Q: What does ωB97M-V//ωB97X-D3(BJ) give for the gas-phase dissociative ionization e⁻ + SiH3(SMe) → SiH3⁺ + SMe + 2 e⁻ (remark: not checked against measurements)?
A: The Eth (thermochemical, 0 K) is 11.58 eV.

Task: estimate the r²SCAN-D4//ωB97X-D3(BJ) result for the gas-phase dissociative electron attachment e⁻ + SiPhF2 → SiPhF + F⁻ (remark: not checked against measurements).
Answer: Eth (thermochemical, 0 K) 2.03 eV

Q: What does B2GP-PLYP-D3(BJ)//ωB97X-D3(BJ) give for the dissociative (e,2e) reaction of gas-phase SiBr2I2 leading to neutral SiBrI2 and the Br⁺ ion (remark: not checked against measurements)?
A: The Eth (thermochemical, 0 K) is 15.26 eV.

Q: What does CCSD(T)//ωB97X-D3(BJ) give for the gas-phase dissociative electron attachment e⁻ + Si(NH2)2 → Si(NH2)⁻ + NH2 (remark: not checked against measurements; a ground state's spin is unsure)?
A: The Eth (thermochemical, 0 K) is 4.22 eV.

Q: What does ωB97M-V//ωB97X-D3(BJ) give for the dissociative (e,2e) ionization of gas-phase Cu(NH2) to NH2⁺ and neutral Cu (remark: not checked against measurements)?
A: The Eth (thermochemical, 0 K) is 13.68 eV.

Q: What does B2GP-PLYP-D3(BJ)//ωB97X-D3(BJ) give for the gas-phase dissociative ionization e⁻ + Al(OiPr)2 → Al(OiPr)⁺ + OiPr + 2 e⁻ (remark: not checked against measurements)?
A: The Eth (thermochemical, 0 K) is 11.31 eV.

Q: What does CCSD(T)//ωB97X-D3(BJ) give for dissociative electron attachment to gas-phase WH2Cl2 yielding WHCl2⁻ + H (remark: not checked against measurements)?
A: The Eth (thermochemical, 0 K) is 1.05 eV.

Task: estimate the B2GP-PLYP-D3(BJ)//ωB97X-D3(BJ) result for the gas-phase dissociative ionization e⁻ + SOBr2 → SOBr + Br⁺ + 2 e⁻ (remark: not checked against measurements).
Answer: Eth (thermochemical, 0 K) 13.25 eV

Q: What does r²SCAN-D4//ωB97X-D3(BJ) give for the gas-phase dissociative ionization e⁻ + Rh(allyl)2 → Rh(allyl) + allyl⁺ + 2 e⁻ (remark: not checked against measurements)?
A: The Eth (thermochemical, 0 K) is 10.94 eV.

Q: What does CCSD(T)//ωB97X-D3(BJ) give for the gas-phase dissociative electron attachment e⁻ + SnMeCl2 → SnMeCl⁻ + Cl (remark: not checked against measurements)?
A: The Eth (thermochemical, 0 K) is 1.25 eV.

Task: estimate the ωB97M-V//ωB97X-D3(BJ) result for the gas-phase dissociative electron attachment e⁻ + RhCp(CO)(PMe3) → RhCp(PMe3)⁻ + CO (remark: not checked against measurements; far from the other functionals).
Answer: Eth (thermochemical, 0 K) 1.64 eV

Q: What does r²SCAN-D4//ωB97X-D3(BJ) give for the gas-phase dissociative ionization e⁻ + MoCl(CO)2 → Mo(CO)2 + Cl⁺ + 2 e⁻ (remark: not checked against measurements; a ground state's spin is unsure)?
A: The Eth (thermochemical, 0 K) is 17.34 eV.